Simulation summary

a-SiO2 terminated by OH at an areal density of 4.1 nm⁻², band of the C-H stretch of CH3 bonded to C (one mode per cell) at the reacting site before the step O-H* + O-Hf(NEtMe)3* → (O)2Hf(NEtMe)2* + HNEtMe (earlier: Hf(NEtMe)4 binds at O-H and loses NEtMe as HNEtMe), 1.5 nm² cell / rev-vdW-DF2 (remark: not checked against measurements; one small patch, and a learned potential made the glass) / I_IR per cell (E ⊥ surface) 4.2 km/mol
Si(100)-(2×1), with one OH and one H on each dimer, and every OH on the same side of the row, band of the bend of SiH bonded to three Si (2 modes per cell) at the reacting site before the step O-H* + HfCl4 → O-HfCl3* + HCl, 1.2 nm² cell / rev-vdW-DF2 (remark: not checked against measurements) / I_IR per cell (E ⊥ surface) 0.2 km/mol